Computed values

| formula | space group | case | functional | remark | result |
|---|---|---|---|---|---|
| a single Co adatom on Al(111) with Ag in a quarter of its top layer | - | - | r2SCAN+rVV10 | a lower site may have been missed; functionals disagree on its spin; the added element's arrangement is assumed | distance to the nearest Al atom (at the easiest hop's saddle) 2.36 Å; height above the clean surface's outermost atom (at the easiest hop's saddle) 1.64 Å; magnitude of its Hirshfeld spin moment (at the easiest hop's saddle) 2.03 μB |
| gaseous Zr(MeCp)Me(OMe) | - | name: methoxo(methyl)(methylcyclopentadienyl)zirconium | G0W0@ωB97X-D3(BJ)//ωB97X-D3(BJ) | not checked against measurements | binding energy of occupied level 7 (counted from the highest, with levels of like energy grouped) 12.8 eV; binding energy of occupied level 8 (counted from the highest, with levels of like energy grouped) 12.9 eV; binding energy of occupied level 9 (counted from the highest, with levels of like energy grouped) 12.9 eV; binding energy of occupied level 10 (counted from the highest, with levels of like energy grouped) 13.6 eV; binding energy of occupied level 11 (counted from the highest, with levels of like energy grouped) 14.6 eV; binding energy of occupied level 12 (counted from the highest, with levels of like energy grouped) 14.6 eV |
| amorphous gallium zinc oxide with an atomic Ga:Zn ratio of 1:1 | - | Ga atom (neighbours O at 1.79, 1.85, 1.86 and 1.94 Å; nearest metal Zn at 3.01 Å), pristine, quenched model 6 | r2SCAN ΔSCF | not checked against measurements; a learned potential made the glass | core-level Ga 2p binding-energy shift (relative to its element's mean in the defect-free film) -0.06 eV |
| β-Ga2O3 | C2/m | Al-Ca pair (Al_{Ga}–Ca_{Ga}), charge +1, spin 1, on the Ga site with 6 O at a mean 2.00 Å and the Ga site with 6 O at a mean 2.00 Å, about C1 symmetry, nucleus: Ca with 6 O at 2.12 to 2.31 Å, part of the defect, 2.31 Å from the atom with the most spin | PBEsol on HSE06 geometries | the sign means little, as η is near 1 | quadrupole coupling eQVzz/h of ⁴³Ca 3.53 MHz |
| Sb_Si near the interface of SiO2 with the polar (0001) and (000-1) faces of 4H-SiC | - | 1.3 Å into the 4H-SiC from interface 2, the C face, (000-1), of 4H-SiC against SiO2, at a site bonded to 4 C, Fermi level at the VBM of 4H-SiC, against rhombohedral Sb and Si | r²SCAN | one site in one model; not checked against measurements | formation energy (charge +1) 2.49 eV; formation energy (charge 0) 5.55 eV |
| wurtzite GaN | P63mc | Sn-vacancy pair (Sn_{Ga}–V_{N}), charge +1, spin 1/2, about C1 symmetry, nucleus: Ga with 3 N at 1.92 to 1.96 Å, with the most spin | PBEsol on HSE06 geometries | the isotropic part lacks core polarization | isotropic ⁶⁹Ga hyperfine coupling a 696 MHz; axial ⁶⁹Ga hyperfine coupling b (A∥ = a + 2b) 35.2 MHz |
| cubic Ni | Fm-3m | suspended 0.99 nm diameter [110]-oriented nanowire, longitudinal transport at 300 K, 18 atoms per period, from projections onto atom-centered spheres | PBEsol | - | share of the ballistic conductance (on the undercoordinated atoms) 70.0 % |
| regular Si-Si bond with added N near the interface of SiO2 on Si0.75Ge0.25(001) strained to Si | - | 1.6 angstroms inside the Si0.75Ge0.25 from interface 1 | TASK | one site in one model; the defect moves or rebonds away from this site; its rebonding leaves an atom further out short of a bond; the same calculation in HSE06 missed its lab check | transition level above valence band of Si0.75Ge0.25 (+1/-1) 0.44 eV |
| nickel solute at the Σ9 (221)[1-10] coincidence-site-lattice symmetric tilt boundary in bcc molybdenum | - | one impurity atom per 0.89 nm² | r²SCAN | not checked against measurements | free-surface segregation energy from a substitutional site in bulk Mo (negative if bound) (solute at its most stable site on either fracture surface) -1.48 eV |
| tetragonal Ta4N5 | I4/m | C_{i} diffusion, on the way C takes a site of N and pushes that atom out, at the highest saddle for diffusion in three dimensions, C next to 2 N | r²SCAN | rough, from a coarse k-mesh | relaxation volume 13.4 Å³ |
| (40-43) twin boundary in WC-type TaN | - | - | RPBE | not checked against measurements; a lower structure may exist; the cut leaves faces that lie above the crystal's plain ones | work of separation 3.34 J/m² |
| Zr at the [1-100](11-21) STGB in hcp Ru (tilt axis [1-100], boundary plane (11-21)) | - | solute on the Ru site 1.9 Å away from the interface plane, boundary area of 0.84 nm² per solute atom | r²SCAN | this method missed its lab check | segregation energy from a substitutional site in bulk Ru (negative if bound) -0.34 eV |
| a-InGaZnO (In:Ga:Zn = 4:1:1) | - | Zn atom (neighbours O at 1.94, 1.96 and 2.22 Å; H at 1.60 Å; nearest metal In at 2.79 Å; 1.6 Å from the defect) at an O vacancy with one H 2.9 Å away (charge -1; as H on metal; the missing O was bonded to 3 In and 1 Zn; the metals nearest to the vacant site are In at 1.9 Å, In at 2.1 Å, Zn at 2.2 Å, In at 2.2 Å and In at 3.6 Å) | LAK ΔSCF on r2SCAN geometries | not checked against measurements; a learned potential made the glass; it may ionize in a larger cell; metals trap two of the electrons, and in HSE06 such forms are almost never as stable as charge +1; without the cell's charged background, about 0.2 eV higher per unit of positive charge | core-level Zn 2p binding-energy shift (relative to its element's mean in the defect-free film) -0.03 eV |
| hydroxylated wurtzite ZnO(0001) (5.6 bridging OH/nm²) | - | N atom (in C4H12InN2; bonded to 2 C and In, and to Zn of the surface) of the adsorbed product of the step O-H* + In(NMe2)3 → O-In(NMe2)2* + HNMe2, surface coverage 0.92 nm⁻² | r2SCAN on r2SCAN+rVV10 geometries | the slab has an unscreened polarization field; the product may have lower forms | Bader charge of N (ground state) -1.23 e; Bader charge of N (with the core hole, counting its charge) -1.19 e; adsorbate's gain of Bader electrons with the core hole (which overstates the charge transfer) 0.28 |
| (101)-oriented alpha-cristobalite SiO2 with a silanol number of 4.9 OH/nm2 (all single silanols) | - | reaction O-Zr(NEtMe)3* + N2H4 → O-Zr(NEtMe)2(NHNH2)* + HNEtMe (co-reactant's ligand exchange; following O-H* + Zr(NEtMe)4 → O-Zr(NEtMe)3* + HNEtMe; the grafted Zr is bonded to one O and one OH of the surface), A_cell = 1.63 nm² | RPBE//r2SCAN+rVV10 | r2SCAN+rVV10 missed its lab check on barriers; a barrierless path may exist; a higher saddle may lie on the way; a lower path may exist; other bonds change too | reverse barrier (from the adsorbed products) 1.06 eV |
| HfO2 | Pca21 | Ta on Hf's site next to interstitial H, charge -1, spin 1/2, about C1 symmetry, nucleus: O with 3 Hf at 2.08 to 2.45 Å, 1 H at 2.09 Å and 1 Ta at 2.20 Å, 2.2 Å from the atom with the most spin | HSE06 | the electron may be partly the host's own | isotropic ¹⁷O hyperfine coupling a 0.36 MHz; axial ¹⁷O hyperfine coupling b (A∥ = a + 2b) -4.30 MHz; quadrupole coupling eQVzz/h of ¹⁷O -1.58 MHz; field-gradient asymmetry η 0.75; net spin on the atom (in its Voronoi cell) 0.039 electrons; net p spin on the atom (in its PAW sphere) 0.008 electrons |
| interstitial H near the interface of Al2O3 on Si(001) | - | 1.0 Å into the amorphous Al2O3 from interface 2, the lower (001) face of Si against Al2O3, bonded to 1 O at charge +1, bonded to 1 Si at charge -1 | r²SCAN | one site in one model; its rebonding leaves an atom further out short of a bond; its depth differs with its charge; the same calculation in HSE06 missed its lab check | effective correlation energy U (charge 0) -2.23 eV |
| tetragonal ZrSiO4 | I41/amd | Li interstitial (Li_{i}), in the lowest-energy configuration along its migration path | HSE06 | not checked against measurements | relaxation volume (charge +1, Fermi level at the valence band top) 4.0 Å³; relaxation volume (charge +1, Fermi level at the conduction band bottom) 8.4 Å³ |
| cubic RhAl | Pm-3m | vacancy-mediated migration of Os, substitutional on the Rh site, paired with V_Rh | optB86b-vdW on r2SCAN geometries | the same calculation in r2SCAN missed its lab check | activation energy of diffusion at a fixed vacancy concentration 4.46 eV |
| reaction Ni(Me-amd)2* → Ni(CH3NC(CH3)NCH2)(Me-amd)* + H* on Ni/Si-terminated NiSi(111) precovered with 1.3 Me-amd per nm² | - | 1.54 nm² cell, Me-amd: N,N'-dimethylacetamidinate | harmonic transition-state theory on optB88-vdW//rev-vdW-DF2 | the same calculation in rev-vdW-DF2 missed its lab check on clean surfaces' barriers; may be too fast, as any rise to the separated fragments isn't counted | log10 of the forward rate constant in s⁻¹ (200 °C) 3.1; log10 of the forward rate constant in s⁻¹ (300 °C) 4.8; log10 of the forward rate constant in s⁻¹ (400 °C) 6.0; log10 of the reaction probability per collision from the gas (300 °C, if the layer doesn't block it) 0.0 |
| polar orthorhombic (Pca21) HfO2 with Gd on 6.25% of the cation sites and compensating vacancies on 1.56% of the O sites | - | (111) film at -3% biaxial strain, one quasi-random Hf30Gd2O63 cell, uniform polarization reversal through the tetragonal structure | HSE06 on r2SCAN+rVV10 geometries | not checked against measurements | switching barrier 34.6 meV per formula unit |
| breaking of the Ge-Si bond in a cluster model of SiGe, Ge(SiH3)(OH)2-SiH3, on reaction with OH⁻ in the aqueous phase | - | 1 M etchant, 6 more waters treated explicitly, associative channel | ωB97M-V/SMD//B3LYP-D4 | this method missed its lab check | electronic energy of the reactant complex relative to the separated reactants -63.6 kJ/mol; electronic energy of the first transition state relative to the separated reactants (Ge-O forms and 2 H transfers) -32.6 kJ/mol; electronic energy of the first intermediate relative to the separated reactants (adduct) -52.4 kJ/mol; electronic energy of the second transition state relative to the separated reactants (Ge-Si breaks) 2.4 kJ/mol; electronic energy of the second intermediate relative to the separated reactants (with the bond broken and a new group on the center) 1.4 kJ/mol; electronic energy of the third transition state relative to the separated reactants (H transfer) 16.3 kJ/mol |
| interstitial O in amorphous Ga-Zn oxide (Ga:Zn = 1:2) | - | at a site where it rests at charge 0 as a peroxide ion, with O bonded to Ga at 1.97 Å, Zn at 2.29 Å, and O bonded to Zn at 2.05 Å, Ga at 2.11 Å, Zn at 2.21 Å, Fermi level at the conduction band minimum, against ½O2 | r²SCAN | a learned potential made the glass; not checked against measurements, and a related check on crystals missed; one site in one model | formation energy (charge 0) 0.37 eV; formation energy (charge -2) -1.37 eV |
| the reaction Si(CH3)2(CHCH2)* → Si(CH3)(CHCH2)* + CH3* on Al/Cu-terminated θ-CuAl2(101) | - | - | RPBE//rev-vdW-DF2 | not checked against measurements; the surface itself rearranges | reaction energy (each species adsorbed separately) 0.39 eV |
| near-interface N dangling bond back-bonded to two Si for Si3N4 on polar Al0.25Ga0.75N faces | - | 2.8 Å into the a-Si3N4 layer from interface 1 with the (0001) metal face of Al0.25Ga0.75N | r²SCAN | one site in one model; one charge is only metastable; the glass itself may hold the carrier; the same calculation in HSE06 missed its lab check | transition level above valence band of Al0.25Ga0.75N (+1/0) 0.38 eV |
| the reaction CH3CH2I* → CH2CH2I* + H* on Ir(111) precovered with 1.9 (MeCp) per nm² | - | 1.61 nm² cell | harmonic transition-state theory on optB88-vdW//rev-vdW-DF2 | the same calculation in rev-vdW-DF2 missed its lab check on clean surfaces' barriers; any barrier to entering the layer is left out; further bonds break past the saddle | log10 of the reaction probability per collision from the gas (300 °C, if the layer doesn't block it) 0.0 |
| amorphous HfO2 on amorphous SiO2 | - | O atom (bonded to 3 Hf at 2.01 to 2.10 Å; 3.1 Å from the defect's centre; 2.7 Å into the amorphous HfO2 from the interface) at an O vacancy with added 2 H (charge -2; 1.1 Å into the amorphous HfO2 from the interface) in a stack | HSE06 ΔSCF | atoms' shifts narrowly missed their lab check; one small model of the interface | core-level O 1s binding-energy shift (relative to the same atom without the defect) -0.78 eV |
| cubic OsAl | Pm-3m | suspended 0.57 nm diameter [111]-oriented nanowire, wire stoichiometry Al5Os5, 10 atoms in the 1D unit cell, temperature 300 K, axial current flow | PBEsol on rescaled r2SCAN geometries | not checked against measurements; partly reconstructed from the ideal cut; functionals differ widely on its moments | ballistic conductance 2.56 G₀; ballistic conductance per cross-sectional area 0.766 ×10¹⁵ S/m²; ratio to the bulk's ballistic conductance per area 0.550; ratio to the bulk's conductivity (at the same constant relaxation time) 0.207; share of the ballistic conductance in the majority spin channel 50 % |
| zinc-blende ZnTe | - | substitutional Ni impurity at the Zn site (Ni_{Zn}), total magnetic moment 2 μB for q = 0 and 1 μB for q = -1 | HSE06 | - | mass-weighted displacement ΔQ between the charge states (0/-1) 2.88 amu^½ Å; largest displacement of an atom between the charge states (0/-1) 0.12 Å |
| gas-phase dissociative electron attachment e⁻ + ScCl2(OSiMe3) → ScCl2 + OSiMe3⁻ | - | - | B2GP-PLYP-D3(BJ)//ωB97X-D3(BJ) | not checked against measurements | thermochemical threshold energy at 0 K 3.15 eV |
| α-Al2O3 | R-3c | substitutional Li impurity at the Al site (Li_{Al}), charge -1, spin 1/2, about C1 symmetry, nucleus: O with 4 Al at 1.87 to 2.01 Å, 2.49 Å from the atom with the most spin | HSE06 | - | isotropic ¹⁷O hyperfine coupling a -17.0 MHz; axial ¹⁷O hyperfine coupling b (A∥ = a + 2b) -19.8 MHz; quadrupole coupling eQVzz/h of ¹⁷O -1.04 MHz; field-gradient asymmetry η 0.80; net spin on the atom (in its Voronoi cell) 0.111 electrons; net s spin on the atom (in its PAW sphere) 0.003 electrons |
| monoclinic ZrO2 | - | substitutional Mn impurity at the Zr site (Mn_{Zr}), charge -2, spin 5/2, about C1 symmetry, nucleus: O with 2 Zr at 1.98 to 2.07 Å and 1 Mn at 2.12 Å, 2.12 Å from the atom with the most spin | DD-PBE0 on HSE06 geometries | - | isotropic ¹⁷O hyperfine coupling a -7.50 MHz; axial ¹⁷O hyperfine coupling b (A∥ = a + 2b) -0.97 MHz; quadrupole coupling eQVzz/h of ¹⁷O -0.75 MHz; net spin on the atom (in its Voronoi cell) 0.048 electrons |